Calculated properties

compound & space group & system & functional & remark & result \\
\hline
gaseous Mg(NH2NH)Cp & - & - & ωB97X-D3(BJ) & - & electric dipole magnitude 2.18 D \\
tetragonal PbTiO$_3$(001) thin film (space group P4mm) with platinum (001) top and bottom electrodes shorted together & - & 17 cation planes, PbO termination, platinum (fcc) strained to fit the film, abrupt single-domain model, barium replacing every outermost cation at the top interface, polarization pointing to the top & HSE06 band edges on the r²SCAN+rVV10 line-up & this method missed its lab check; carriers spilled into the film in r2SCAN+rVV10, so barriers and fields reflect a pinned band edge, not the interface & conduction-band offset from the electrode Fermi level (P away from the interface) 1.64 eV; Φ$_n$ (P pointing toward the interface) 0.40 eV; depth of the valence-band maximum below the electrode Fermi level (P away from the interface) 1.25 eV; depth of the valence-band maximum below the electrode Fermi level (P toward the interface) 2.49 eV \\
amorphous InGaZnO4 (cooled at 3 K/ps) & - & Ga atom (bonded to 4 O at 1.83 to 1.89 Å), defect-free, quenched sample 6 & r2SCAN meta-GGA & such values missed their lab check; a learned potential made the glass & C_Q (e²qQ/h) of ⁷¹Ga 12.6 MHz; quadrupole asymmetry parameter η 0.39 \\
monoclinic HfO$_2$ & P2$_1$/c, #14 & Ba$_\text{Hf}$-Ba$_\text{Hf}$ associate, charge state -1, total spin 1/2, approximate point group C1 & HSE06 hybrid DFT & this charge is never the stable one & total spin population on the Ba atoms 0.02 electrons; total spin population on the Hf atoms -0.02 electrons; total spin population on the O atoms 1.00 electrons \\
a-C:H with a hydrogen content of 36 at.% (simulation cell C$_{96}$H$_{54}$) & - & reaction C-C + HBr → C-Br + H-C of one molecule with one C-C bond, minimum from a search over such bonds & r²SCAN on r²SCAN+rVV10 geometries & the same calculation in r2SCAN+rVV10 missed its lab check on reaction energies; the glass is a bond-switching model; the search may have missed a lower form & ΔE$_{rxn}$ (vs. free molecule + empty glass, negative = favourable) -0.67 eV \\
boundary diffusion of Re in hcp Ru along the (11$\bar{2}$1)[1$\bar{1}$00] symmetric tilt boundary & - & - & DFT (PBEsol) & the same calculation in r2SCAN missed its lab check & energy change on segregation from the lowest-energy site in bulk Ru (negative if energetically favourable) -0.05 eV \\
alpha-Al$_2$O$_3$ & R$\bar{3}$c, #167 & Hf$_\text{Al}$-Ge$_\text{Al}$ associate, charge +1, spin 1/2, about C3 symmetry, nucleus: Hf with 6 O at 2.03 to 2.06 Å, part of the defect, 2.78 Å from the atom with the most spin & PBEsol on HSE06 geometries & this charge is never the stable one; the isotropic part lacks core polarization & A$_{iso}$(¹⁷⁷Hf) -9.62 MHz; axial part (A∥ − A$_{iso}$)/2 of the ¹⁷⁷Hf hyperfine tensor 0.62 MHz \\
inward diffusion of O at the TiN(100) surface & - & 1.4 O/nm², most stable site at depth ≤ 2.15 Å → most stable site at 2.15–4.3 Å depth & RPBE on rescaled rev-vdW-DF2 geometries & not checked against measurements; a host atom moved far off its site; not the effective barrier, as the route passes a lower minimum that would trap the atom & saddle-point energy relative to the initial site, ZPE not included 3.29 eV \\